DFT results

We ran PET-OMat-S+D3(BJ) (machine-learned potential) on MgCd5S5Se [Cm] and found that its lowest optical-branch frequency at the BZ center (negative for an imaginary mode) is 36.85 1/cm. When Fe7Pt [I4/mmm] is calculated with EAM (force field), the lowest optical-branch frequency at the BZ center (negative for an imaginary mode) is 129.2 1/cm. We ran PBEsol on AuRhSe2 [P63/mmc] and found that its lowest optical-branch frequency at the BZ center (negative for an imaginary mode) is 20.31 1/cm. We ran PBEsol on ScCr2B6 [P6/mmm] and found that its lowest optical-branch frequency at the BZ center (negative for an imaginary mode) is 163.3 1/cm. When Be2Cd2SSe3 [P3m1] is calculated with PBEsol, the lowest optical-branch frequency at the BZ center (negative for an imaginary mode) is 24.27 1/cm. When Ga2Al4P5As [Cm] is calculated with PET-OMAD-S+D3(BJ) (machine-learned potential), the lowest optical-branch frequency at the BZ center (negative for an imaginary mode) is 67.44 1/cm. We ran r2SCAN on the Mn-Rh-In compound MnRh2In [P4/mmm] (+1% equibiaxial strain in (001)) and found that its lowest optical-branch frequency at the BZ center (negative for an imaginary mode) is 136.4 1/cm. We ran EAM (force field) on Ta8CoPd3 [P4/mmm] (remark: doubtful: it relaxed to a cell whose proportions differ from the given one's by over 8%) and found that its lowest optical-branch frequency at the BZ center (negative for an imaginary mode) is 21.59 1/cm. We ran HSE06 on the Sc-Ir-Cd compound Sc3Ir2Cd3 [P-62m] and found that its lowest optical-branch frequency at the BZ center (negative for an imaginary mode) is 71.07 1/cm. When Fe2AuPdNi4 [P4/mmm] is calculated with EAM (force field), the lowest optical-branch frequency at the BZ center (negative for an imaginary mode) is 96.11 1/cm. We ran LDA on the Ta-Pt compound TaPt3 [Pm-3m] and found that its lowest optical-branch frequency at the BZ center (negative for an imaginary mode) is 107.2 1/cm. We ran MACE-MPA-0 (machine-learned potential) on Li2TaNbO6 [Imm2] and found that its lowest optical-branch frequency at the BZ center (negative for an imaginary mode) is -124.5 1/cm. We ran PET-OMat-S (machine-learned potential) on the Pd-Fe compound PdFe6 [C2/m] and found that its lowest optical-branch frequency at the BZ center (negative for an imaginary mode) is 134.8 1/cm. We ran PBEsol on ordered Cd0.6Zn0.4Te [I-4m2] and found that its lowest optical-branch frequency at the BZ center (negative for an imaginary mode) is 25.09 1/cm. When Ca3CuN2O [P4/mmm] is calculated with PBEsol, the lowest optical-branch frequency at the BZ center (negative for an imaginary mode) is 134.4 1/cm. We ran PET-OMat-S (machine-learned potential) on lanthanum indium gallium oxide (La4InGa3O12) [P-1] and found that its lowest optical-branch frequency at the BZ center (negative for an imaginary mode) is 81.19 1/cm.